Simulation summary

| Compound | System | Functional | Remark | Result |
|---|---|---|---|---|
| amorphous SiO<sub>2</sub> surface with an OH density of 4.1 nm⁻² | isopropoxodimethylaluminium adsorbed on a full inhibitor layer of bis(dimethylamino)dimethylsilane (bound by SiMe2(NMe2)2 + H* → SiC4H12N* + C2H7N; 2.1 per nm²), cell footprint 1.45 nm², gas pressure set to 10 Pa | transition-state theory on r2SCAN+rVV10 | not checked against measurements; one patch of a glass that a learned potential made; the slab has a lower form; with estimated vibrations | log10 θ<sub>eq</sub> of the intact molecule at 250 °C, neglecting reactions -3.4 |
| baddeleyite (O<sub>2</sub>Zr) | hydrogen at an interstitial site paired with a magnesium atom occupying a zirconium lattice site (H<sub>i</sub>–Mg<sub>Zr</sub>), charge state -1, C1 symmetry | PBEsol at r2SCAN's lattice | - | length of the defect's H-O bond 1.015 Å; H···O distance from the defect H atom to the nearest acceptor it points toward 1.67 Å |
| gaseous In(OiPr) | name: isopropoxoindium | binary-encounter-Bethe (BEB) theory on Hartree-Fock orbitals with an ωB97M-V threshold | not checked against measurements | total electron impact ionisation cross-section at 10 eV 0.322 Å²; total electron impact ionisation cross-section at 12 eV 0.923 Å²; total electron impact ionisation cross-section at 15 eV 2.20 Å²; total electron impact ionisation cross-section at 20 eV 5.01 Å²; total electron impact ionisation cross-section at 30 eV 9.07 Å²; total electron impact ionisation cross-section at 50 eV 12.7 Å² |
| splitting of the cyclic adsorbate CH(O)CHCHCHCHCH into adsorbed C<sub>6</sub>H<sub>6</sub> and one oxygen adatom on the (110) face of molybdenum | - | harmonic transition-state theory on r2SCAN+rVV10//rev-vdW-DF2 | the same calculation in rev-vdW-DF2 missed its lab check on barriers | log10 of the forward rate constant in s⁻¹ at 200 °C 11.4; log10 of the forward rate constant in s⁻¹ at 300 °C 11.7; log10 of the forward rate constant in s⁻¹ at 400 °C 11.9; base-10 logarithm of the per-site reverse rate constant in s⁻¹ at 300 °C and unit coverages -6.3 |
| pair of neutral Ne and Bi atoms in vacuum | lowest state found, referenced to the free atoms | scalar-relativistic LDA | not checked against measurements | interaction energy at a separation of 0.25 Å 7981.4 eV; interaction energy at a separation of 0.3 Å 5141.6 eV; interaction energy at a separation of 0.35 Å 3478.2 eV; interaction energy at a separation of 0.4 Å 2443.4 eV; interaction energy at a separation of 0.45 Å 1757.8 eV; interaction energy at a separation of 0.5 Å 1284.6 eV |
| the gas-phase dissociative electron attachment e⁻ + HfF4(NH3) → HfF4⁻ + NH3 | - | r2SCAN-D4//ωB97X-D3(BJ) | not checked against measurements | E<sub>th</sub> (thermochemical, 0 K) 0.57 eV |
| P6_3mc GaN with a substitutional O_N concentration of 6.1×10²⁰ cm⁻³ (1.39% of N sites) | neutral dopants arranged periodically, fixed undoped r2SCAN cell, without spin-orbit interaction | DFT-r2SCAN | not checked against measurements | rms electron–impurity matrix element times supercell volume at momentum transfer 0.40 Å⁻¹, 0.65 eV from the band edge 150 eV Å³ |
| pair of neutral Si and Zr atoms in vacuum | lowest-energy state found, separate α and β spatial orbitals | scalar-relativistic r2SCAN | - | number of spin-up minus spin-down electrons with the atoms 0.5 Å apart 2; number of spin-up minus spin-down electrons with the atoms 0.6 Å apart 2; number of spin-up minus spin-down electrons with the atoms 0.7 Å apart 2; number of spin-up minus spin-down electrons with the atoms 0.8 Å apart 2; number of spin-up minus spin-down electrons with the atoms 0.9 Å apart 2; number of spin-up minus spin-down electrons with the atoms 1 Å apart 2 |
| As substituting for Si at the (211) twin boundary in C11b MoSi2 | one solute atom per 0.85 nm² | DFT-r2SCAN | not checked against measurements | change in ideal work of separation per segregant atom, Rice-Wang thermodynamic model, segregant at its most favourable site on either fracture surface (negative if embrittling) -1.38 eV; solute-induced change in work of separation, with the solute at its most stable site on either fracture surface -0.26 J m-2; free-surface segregation energy ΔE<sub>seg</sub>^FS in MoSi<sub>2</sub>, relative to the solute on a substitutional bulk site, for the most stable site on either fracture surface (negative = segregation favored) -1.87 eV |
| a-InGaZnO<sub>4</sub> (cooling rate 270 K/ps) | O atom (bonded to 2 Ga and 1 Zn; to 1 In, 2 Ga and 1 Zn without the defect; 3.44 Å from the defect) at interstitial H (charge -1; as a hydroxyl; nearest metals Ga at 2.5 Å, Zn at 2.6 Å, Zn at 2.7 Å, In at 2.7 Å and Zn at 2.8 Å) | HSE06 on r2SCAN geometries | such values missed their lab check; a learned potential made the glass; it may ionize in a larger cell; metals trap two of the electrons, and in HSE06 such forms are almost never as stable as charge +1; includes a lasting rearrangement of the glass | ¹⁷O NMR quadrupolar coupling parameter C_Q 3.47 MHz |
| amorphous In-Ga-Zn oxide (In:Ga:Zn = 1:2:1) | O atom (bonded to 1 In and 2 Ga; 2.46 Å from the defect) at interstitial H (charge -1; as a hydroxyl; nearest metals Ga at 2.5 Å, Ga at 2.6 Å, Ga at 2.9 Å, Ga at 3.0 Å and Zn at 3.2 Å) | HSE06 on r2SCAN geometries | such values missed their lab check; a learned potential made the glass; metals trap two of the electrons, and in HSE06 such forms are almost never as stable as charge +1 | ¹⁷O NMR quadrupolar coupling parameter C_Q 4.80 MHz |
| F⁻-promoted Si–O bond hydrolysis of the SiO<sub>2</sub> cluster model Si(OSiH<sub>3</sub>)F<sub>2</sub>-OSiH<sub>3</sub> in water | 3 added explicit waters, c(etchant) = 1 mol/L, along the associative path | PBE0-D3(BJ)/SMD//B3LYP-D4 | this method missed its lab check | activation free energy at 25 °C (largest rise from the reactants or any earlier minimum) 48.2 kJ/mol; log10(k<sub>Eyring</sub>/s⁻¹) per bond at 25 °C with 1 mol/L etchant 4.4 |